Simulation summary

crystal & space group & system & theory & remark & substitution energy [eV] \\
\hline
Cd2ZnTe3 & P1 & As substituting for Te (site 6 of 6), 1 in 12 & r²SCAN+SOC & doubtful: it includes the strain energy of another functional's geometry & 1.33 \\
LaPdPb & P31m & Mg substituting for Pb, 1 in 9 & PET-OMat-S (machine-learned potential) & - & 0.24 \\
Cu$_{2}$GeS$_{2}$Te & Imm2 & arsenic replacing sulfur, 1 in 10 & r²SCAN+SOC & doubtful: it includes the strain energy of another functional's geometry & 1.21 \\
CaTiF6 & Fm-3m & Cl substituting for F, 1 in 24 & AM05 & doubtful: it includes the strain energy of another functional's geometry & 2.51 \\
Ta$_{5}$VCN$_{5}$ & P3m1 & tungsten replacing vanadium, 1 in 4 & r2SCAN meta-GGA & - & 1.19 \\
Hf$_{3}$ZrS$_{7}$Se & P3m1 & tin replacing hafnium (site 2 of 3), 1 in 12 & SevenNet-0 (machine-learned potential) & doubtful: it includes the strain energy of another functional's geometry & 3.26 \\
CaRh$_{4}$P$_{3}$ & P4/mmm & iron replacing rhodium, 1 in 16 & GGA-PBEsol & - & 0.41 \\
Lu$_{2}$TiSiO$_{7}$ & Cm & nitrogen replacing oxygen (site 3 of 5), 1 in 21 & HSE06 hybrid DFT & doubtful: it includes the strain energy of another functional's geometry & 5.29 \\